compound & space group & case & theory & remark & result \\
\hline
Sc2PBi & P63/mmc & Sb substituting for Bi, 1 in 8 & r2SCAN+rVV10 & - & substitution energy E$_{sub}$ -0.5 eV \\
Sr2Sc2O5 & C2/m & neutral O interstitial, 36-atom cell & r2SCAN+D3(BJ)-ATM & - & theoretical widest band gap in the vicinity of the Fermi level 4.214 eV; theoretical occupied-unoccupied gap 4.214 eV \\
Al2 S2 Se1 & No. 12 & - & r2SCAN+D3(BJ) & - & length of lattice vector a 19.59 Å; lattice constant b 3.565 Å; lattice constant c 6.021 Å; mass per unit volume 3.118 g/cm^3; mean nearest-neighbour distance 2.286 Å; angle between the a and c axes of the conventional cell 93.10 deg \\
Ni5 Pd1 & No. 189 & (10$\bar{1}$0) face, film thickness 15.1 Å & DFT-PBEsol & - & surface formation energy 2.5 J m⁻² \\
Ag2 Ge1 O3 & No. 36 & (100) face, film thickness 14.5 Å & DFT-r2SCAN & - & E$_{vac}$ − E$_{CBM}$ 5.2 eV \\
Al2 As5 B2 In1 & No. 8 & - & DFT-PBEsol & without LO-TO splitting & highest Γ-point phonon frequency 583 cm-1 \\
rock-salt ZrN & Fm-3m & (110) surface, 9.7 Å film & DFT-PBEsol & - & surface formation energy 2.8 J m⁻² \\
Ta2WMoN4 & P3m1 & P substituting for N (next to 6 Ta), 1 in 16 & DFT-r2SCAN & - & length of lattice vector a 2.922 Å; lattice constant c 11.67 Å; mean dopant-site bond length (CN = 6) 2.353 Å; lattice volume change on a per-atom basis 3.370 % \\
FePt3Au2 & C2/m & - & DFT-r2SCAN & - & net spin moment 0.7 μB/atom \\
Ca1 Ga4 V2 & No. 139 & (101) face, film thickness 8.1 Å & DFT-HSE06 & - & work function Φ 4.6 eV \\
Ir1 Pt3 Sb8 & No. 148 & (0001) face, film thickness 7.5 Å & DFT-r2SCAN & - & electronic density of states near the Fermi level (within about 0.2 eV) 0.542 states/eV per atom \\
Co3 Ir1 Ni1 & No. 160 & - & DFT-r2SCAN & - & elastic tensor component C$_{13}$ 119.0 GPa; elastic tensor component C$_{33}$ 422.9 GPa; elastic tensor component C$_{44}$ 90.50 GPa; largest atomic spin magnetic moment 2.037 Bohr magnetons; Poisson's ratio (Voigt–Reuss–Hill average) 0.282; aggregate compressional wave velocity V$_{P}$ 5.737 km s⁻¹ \\